Q: What does r²SCAN give for tetragonal HfCdF6 (P4/mmm, no. 123) (P4/mmm order with 33% unlike pairs)?
A: The density is 4.312 g/cm³ and the mean distance to the nearest neighbour is 2.023 Å.

Q: What does HSE give for monoclinic PtZnY2O6 (C2/m, no. 12)?
A: The density is 7.476 g/cm³, the mean distance to the nearest neighbour is 2.047 Å, the lattice constant a is 9.727 Å, the lattice constant b is 5.405 Å, the lattice constant c is 5.415 Å and the β of the conventional cell is 123.5 °.